Calculated properties

a learned potential, harmonic, on a structure that the potential relaxed and DFT didn't gives Cu$_{2}$MgSiSe$_{2}$S$_{2}$ [C2] a wavenumber of the lowest-lying q = 0 optical phonon computed with an ML potential (negative for an unstable mode) of 69 cm⁻¹, a MLIP highest zone-center phonon frequency without the non-analytical correction of 512 cm⁻¹, a MLIP-predicted frequency of the softest cell-doubling mode (negative for an unstable mode) of 50 cm⁻¹, a frequency of the most unstable phonon mode with a machine-learned interatomic potential (negative, or 0 if all modes are stable) of 0 cm⁻¹, a phonon ω$_{max}$ (MLIP) of 544 cm⁻¹ and an average phonon frequency from a machine-learning interatomic potential of 219 cm⁻¹.
a learned potential, harmonic, on a structure that the potential relaxed and DFT didn't predicts that Sr$_{3}$Fe$_{3}$TaSi$_{2}$O$_{14}$ [P321] has a wavenumber of the lowest-lying q = 0 optical phonon computed with an ML potential (negative for an unstable mode) of 50 cm⁻¹, a MLIP highest zone-center phonon frequency without the non-analytical correction of 994 cm⁻¹, a MLIP-predicted frequency of the softest cell-doubling mode (negative for an unstable mode) of 47 cm⁻¹, a frequency of the most unstable phonon mode with a machine-learned interatomic potential (negative, or 0 if all modes are stable) of 0 cm⁻¹, a phonon ω$_{max}$ (MLIP) of 1028 cm⁻¹ and an average phonon frequency from a machine-learning interatomic potential of 390 cm⁻¹.
a learned potential, harmonic, on a structure that the potential relaxed and DFT didn't gives ZrNb$_{2}$C$_{2}$ [R-3m] a wavenumber of the lowest-lying q = 0 optical phonon computed with an ML potential (negative for an unstable mode) of 123 cm⁻¹, a MLIP highest zone-center phonon frequency without the non-analytical correction of 613 cm⁻¹, a MLIP-predicted frequency of the softest cell-doubling mode (negative for an unstable mode) of 59 cm⁻¹, a frequency of the most unstable phonon mode with a machine-learned interatomic potential (negative, or 0 if all modes are stable) of 0 cm⁻¹, a phonon ω$_{max}$ (MLIP) of 651 cm⁻¹ and an average phonon frequency from a machine-learning interatomic potential of 362 cm⁻¹.
a learned potential, harmonic, on a structure that the potential relaxed and DFT didn't predicts that Sc$_{3}$Se$_{4}$ [Cmmm] has a wavenumber of the lowest-lying q = 0 optical phonon computed with an ML potential (negative for an unstable mode) of 96 cm⁻¹, a MLIP highest zone-center phonon frequency without the non-analytical correction of 304 cm⁻¹, a MLIP-predicted frequency of the softest cell-doubling mode (negative for an unstable mode) of 58 cm⁻¹, a frequency of the most unstable phonon mode with a machine-learned interatomic potential (negative, or 0 if all modes are stable) of 0 cm⁻¹, a phonon ω$_{max}$ (MLIP) of 305 cm⁻¹ and an average phonon frequency from a machine-learning interatomic potential of 173 cm⁻¹.
a learned potential, harmonic, on a structure that the potential relaxed and DFT didn't predicts that Tl2Ti2O7 [C2/m] has a wavenumber of the lowest-lying q = 0 optical phonon computed with an ML potential (negative for an unstable mode) of 78 cm⁻¹, a MLIP highest zone-center phonon frequency without the non-analytical correction of 858 cm⁻¹, a MLIP-predicted frequency of the softest cell-doubling mode (negative for an unstable mode) of 38 cm⁻¹, a frequency of the most unstable phonon mode with a machine-learned interatomic potential (negative, or 0 if all modes are stable) of 0 cm⁻¹, a phonon ω$_{max}$ (MLIP) of 957 cm⁻¹ and an average phonon frequency from a machine-learning interatomic potential of 341 cm⁻¹.
a learned potential, harmonic, on a structure that the potential relaxed and DFT didn't gives Cs$_{3}$ReO$_{4}$ [I-42m] a wavenumber of the lowest-lying q = 0 optical phonon computed with an ML potential (negative for an unstable mode) of 55 cm⁻¹, a MLIP highest zone-center phonon frequency without the non-analytical correction of 849 cm⁻¹, a MLIP-predicted frequency of the softest cell-doubling mode (negative for an unstable mode) of -27 cm⁻¹, a frequency of the most unstable phonon mode with a machine-learned interatomic potential (negative, or 0 if all modes are stable) of -27 cm⁻¹ and a phonon ω$_{max}$ (MLIP) of 852 cm⁻¹.
a learned potential, harmonic, on a structure that the potential relaxed and DFT didn't predicts that Y$_{5}$Mg$_{4}$Ru$_{4}$ [I4/m] (element: Ru) has a wavenumber of the lowest-lying q = 0 optical phonon computed with an ML potential (negative for an unstable mode) of 73 cm⁻¹, a MLIP highest zone-center phonon frequency without the non-analytical correction of 288 cm⁻¹, a MLIP-predicted frequency of the softest cell-doubling mode (negative for an unstable mode) of 40 cm⁻¹, a frequency of the most unstable phonon mode with a machine-learned interatomic potential (negative, or 0 if all modes are stable) of 0 cm⁻¹, a phonon ω$_{max}$ (MLIP) of 290 cm⁻¹ and an average phonon frequency from a machine-learning interatomic potential of 154 cm⁻¹.
a learned potential, harmonic, on a structure that the potential relaxed and DFT didn't predicts that CaLaCrTiO$_{6}$ [Cm] has a wavenumber of the lowest-lying q = 0 optical phonon computed with an ML potential (negative for an unstable mode) of 73 cm⁻¹, a MLIP highest zone-center phonon frequency without the non-analytical correction of 804 cm⁻¹, a MLIP-predicted frequency of the softest cell-doubling mode (negative for an unstable mode) of -87 cm⁻¹, a frequency of the most unstable phonon mode with a machine-learned interatomic potential (negative, or 0 if all modes are stable) of -87 cm⁻¹ and a phonon ω$_{max}$ (MLIP) of 807 cm⁻¹.
a learned potential, harmonic, on a structure that the potential relaxed and DFT didn't predicts that BaNbS3 [Pm-3m] has a wavenumber of the lowest-lying q = 0 optical phonon computed with an ML potential (negative for an unstable mode) of 68 cm⁻¹, a MLIP highest zone-center phonon frequency without the non-analytical correction of 382 cm⁻¹, a MLIP-predicted frequency of the softest cell-doubling mode (negative for an unstable mode) of -74 cm⁻¹, a frequency of the most unstable phonon mode with a machine-learned interatomic potential (negative, or 0 if all modes are stable) of -74 cm⁻¹ and a phonon ω$_{max}$ (MLIP) of 481 cm⁻¹.
a learned potential, harmonic, on a structure that the potential relaxed and DFT didn't gives Sr$_{3}$Ag$_{4}$Sb$_{4}$ [Immm] a wavenumber of the lowest-lying q = 0 optical phonon computed with an ML potential (negative for an unstable mode) of -13 cm⁻¹, a MLIP highest zone-center phonon frequency without the non-analytical correction of 162 cm⁻¹, a MLIP-predicted frequency of the softest cell-doubling mode (negative for an unstable mode) of -21 cm⁻¹, a frequency of the most unstable phonon mode with a machine-learned interatomic potential (negative, or 0 if all modes are stable) of -21 cm⁻¹ and a phonon ω$_{max}$ (MLIP) of 165 cm⁻¹.
a learned potential, harmonic, on a structure that the potential relaxed and DFT didn't gives Y$_{2}$MgAg$_{3}$ [P-3m1] (at: M) a wavenumber of the lowest-lying q = 0 optical phonon computed with an ML potential (negative for an unstable mode) of 30 cm⁻¹, a MLIP highest zone-center phonon frequency without the non-analytical correction of 199 cm⁻¹, a MLIP-predicted frequency of the softest cell-doubling mode (negative for an unstable mode) of 17 cm⁻¹, a frequency of the most unstable phonon mode with a machine-learned interatomic potential (negative, or 0 if all modes are stable) of 0 cm⁻¹, a phonon ω$_{max}$ (MLIP) of 201 cm⁻¹ and an average phonon frequency from a machine-learning interatomic potential of 112 cm⁻¹.
a learned potential, harmonic, on a structure that the potential relaxed and DFT didn't gives Sc$_{3}$S$_{4}$ [I4/mmm] a wavenumber of the lowest-lying q = 0 optical phonon computed with an ML potential (negative for an unstable mode) of 141 cm⁻¹, a MLIP highest zone-center phonon frequency without the non-analytical correction of 339 cm⁻¹, a MLIP-predicted frequency of the softest cell-doubling mode (negative for an unstable mode) of 101 cm⁻¹, a frequency of the most unstable phonon mode with a machine-learned interatomic potential (negative, or 0 if all modes are stable) of 0 cm⁻¹, a phonon ω$_{max}$ (MLIP) of 356 cm⁻¹ and an average phonon frequency from a machine-learning interatomic potential of 236 cm⁻¹.
a learned potential, harmonic, on a structure that the potential relaxed and DFT didn't gives BaCdF$_{4}$ [Cmc2$_{1}$] a wavenumber of the lowest-lying q = 0 optical phonon computed with an ML potential (negative for an unstable mode) of 62 cm⁻¹, a MLIP highest zone-center phonon frequency without the non-analytical correction of 447 cm⁻¹, a MLIP-predicted frequency of the softest cell-doubling mode (negative for an unstable mode) of 14 cm⁻¹, a frequency of the most unstable phonon mode with a machine-learned interatomic potential (negative, or 0 if all modes are stable) of 0 cm⁻¹, a phonon ω$_{max}$ (MLIP) of 499 cm⁻¹ and an average phonon frequency from a machine-learning interatomic potential of 203 cm⁻¹.
a learned potential, harmonic, on a structure that the potential relaxed and DFT didn't gives K3V3O8 [P-3m1] a wavenumber of the lowest-lying q = 0 optical phonon computed with an ML potential (negative for an unstable mode) of 60 cm⁻¹, a MLIP highest zone-center phonon frequency without the non-analytical correction of 968 cm⁻¹, a MLIP-predicted frequency of the softest cell-doubling mode (negative for an unstable mode) of -16 cm⁻¹, a frequency of the most unstable phonon mode with a machine-learned interatomic potential (negative, or 0 if all modes are stable) of -20 cm⁻¹ and a phonon ω$_{max}$ (MLIP) of 981 cm⁻¹.
a learned potential, harmonic, on a structure that the potential relaxed and DFT didn't predicts that Sc$_{2}$MoO$_{6}$ [P321] has a wavenumber of the lowest-lying q = 0 optical phonon computed with an ML potential (negative for an unstable mode) of 29 cm⁻¹, a MLIP highest zone-center phonon frequency without the non-analytical correction of 829 cm⁻¹, a MLIP-predicted frequency of the softest cell-doubling mode (negative for an unstable mode) of 50 cm⁻¹, a frequency of the most unstable phonon mode with a machine-learned interatomic potential (negative, or 0 if all modes are stable) of 0 cm⁻¹, a phonon ω$_{max}$ (MLIP) of 832 cm⁻¹ and an average phonon frequency from a machine-learning interatomic potential of 388 cm⁻¹.
a learned potential, harmonic, on a structure that the potential relaxed and DFT didn't predicts that NiAs-type TiSb has a wavenumber of the lowest-lying q = 0 optical phonon computed with an ML potential (negative for an unstable mode) of 143 cm⁻¹, a MLIP highest zone-center phonon frequency without the non-analytical correction of 247 cm⁻¹, a MLIP-predicted frequency of the softest cell-doubling mode (negative for an unstable mode) of 35 cm⁻¹, a frequency of the most unstable phonon mode with a machine-learned interatomic potential (negative, or 0 if all modes are stable) of 0 cm⁻¹, a phonon ω$_{max}$ (MLIP) of 260 cm⁻¹ and an average phonon frequency from a machine-learning interatomic potential of 170 cm⁻¹.